DFT results

We ran LAK on r2SCAN geometries on a Zn atom (bonded to 4 O; 3.10 Å from the defect) at interstitial H (charge +1; as a hydroxyl; nearest metals In at 2.6 Å, In at 2.6 Å, Ga at 2.8 Å, Zn at 3.1 Å and In at 3.1 Å) in amorphous InGaZnO4 of low density (5.53 g/cm³) (remark: such values missed their lab check; a learned potential made the glass; includes a lasting rearrangement of the glass) and found that its C_Q (e²qQ/h) of ⁶⁷Zn is 24.6 MHz.